Simulation summary

r²SCAN+rVV10 gives LiEuSb (P6₃/mmc, hexagonal) a density of 6.00 g/cm³, an energy above competing phases of 14 meV/atom, a cohesive energy of 3.37 eV/atom and a states at Fermi level of 0.18 per eV per atom.
r2SCAN predicts that SrFe₂N₃ (P2₁/c, monoclinic) has a largest atomic moment of 2.19 μB, a magnetisation of 0.00 T and a lead of parallel spins over the best other order of -128 meV per magnetic atom.